Calculations on Y5Rh2Cu [I4/mcm] with DFT (r2SCAN) yield a Re(ε) at 633 nm of -2.4 and an Im(ε) at 633 nm of 18.